First-principles data

Calculations on cubic Cs₃HTe [Pm3̄m] with r2SCAN+rVV10 yield a Bader partial charge averaged over Cs sites of 0.74 e, a Bader partial charge averaged over H sites of -0.74 e and a Bader partial charge averaged over Te sites of -1.48 e.